Formula & Method & Interlayer binding energy per unit area [meV/Å²] & Interlayer distance [angstrom] & Interlayer dipole step [eV] \\
\hline
Mo$_{0.75}$W$_{0.25}$Se$_{2}$/WSSe heterobilayer & r2SCAN+rVV10 & 17.6 & 3.54 & 0.0422 \\
PbBi$_{2}$Te$_{4}$/PtO$_{2}$ heterobilayer & r2SCAN+rVV10 & 15.0 & 3.09 & -0.332 \\
Mo$_{0.75}$W$_{0.25}$S$_{2}$/HfSSe heterobilayer & r2SCAN+rVV10 & 15.9 & 3.39 & -0.0139 \\
ZrS$_{3}$/PtTeSe heterobilayer & r2SCAN+rVV10 & 16.0 & 3.34 & -0.108 \\